Calculated properties

crystal	symmetry	system	functional	remark	result
tetragonal Ni3PtFe3Mn(110) surface	P4mm, No. 99	9.2 Å film	r2SCAN meta-GGA	-	density of states within about 0.2 eV of the Fermi energy 0.604 states/eV per atom; spin polarization ratio near the Fermi energy -49.13 %; largest single-site spin moment (m_max) 4.192 μ_B
rhombohedral PdRh2Ru(11-20) surface	R-3m, No. 166	8.0 Å film	r2SCAN meta-GGA	-	density of states within about 0.2 eV of the Fermi energy 1.275 states/eV per atom
cubic CuAu(110) surface	Pm-3m, No. 221	8.6 Å film	r2SCAN+SOC	doubtful	density of states within about 0.2 eV of the Fermi energy 0.275 states/eV per atom
Ag(311) surface	-	12.2 Å film	HISS	-	density of states within about 0.2 eV of the Fermi energy 0.209 states/eV per atom